Crystal; Space group; Case; Theory; Remark; Result
monoclinic Cs2UO2Cl4; C2/m, No. 12; neutral Cl-site vacancy, 36-atom supercell, referenced to the pure elements; MACE-MPA-0 (machine-learned potential); -; formation enthalpy 2.10 eV
triclinic Hf4S3Se3Te2; P1, No. 1; neutral Te on the Se site (site 2 of 3), 24-atom simulation cell; v2-sregTM; -; density of electronic states g(E) within roughly 0.4 eV on either side of the Fermi level 0.196 states/eV per atom
monoclinic Cu6Zn5Ge(001); P2/m, No. 10; 6.4 Å thick film; GGA-PBEsol; doubtful; density of electronic states g(E) within roughly 0.2 eV on either side of the Fermi level 0.329 states/eV per atom
tetragonal ordered Ge0.125Si0.875; P-4m2, No. 115; Sn at the Ge position, 1 in every 4 substituted; HSE; -; "calculated widest gap in the density of states around E_F 1.030 eV; calculated energy gap between occupied and unoccupied states 1.030 eV"
monoclinic Zr2TiC2; C2/m, No. 12; neutral C-site vacancy (next to 1 Ti and 5 Zr), 30-atom simulation cell; r²SCAN; -; "mean outward NN displacement Δr around the defect 0.066 angstrom; largest displacement of a host atom 0.088 angstrom"
tetragonal FeGa3; P42/mnm, No. 136; -; DD-RSH-CAM; -; "calculated widest gap in the density of states around E_F 0.594 eV; calculated energy gap between occupied and unoccupied states 0.594 eV"
TaNbAgS4; P3m1; -; rVV10; -; atomic volume 19.4 Å^3/atom
Co2Pt2Ni7; C2/m; (110) surface, 9.7 Å film; HSE; -; calculated electronic band gap 0.00 eV
In3GaAs4; P3m1; neutral Ga-on-In antisite (site 2 of 3), 32-atom cell, from the pure elements; r²SCAN+SOC; doubtful: it includes the strain energy of another functional's geometry; formation enthalpy -0.03 eV
hexagonal Nb4InC2P(11-20); P-6m2, No. 187; 8.0 Å thick film; HSE; -; E_vac − E_F 3.76 eV
tetragonal Ca2Pd4ZnGe3; P-4m2, No. 115; -; rev-vdW-DF2; -; density of electronic states g(E) within roughly 0.4 eV on either side of the Fermi level 0.512 states/eV per atom
6H-PbI2; -; two-dimensional (2D) nanosheet, 1L nanosheet; MACE-MPA-0+D3(BJ) (machine-learned potential); -; formation enthalpy -0.89 eV atom⁻¹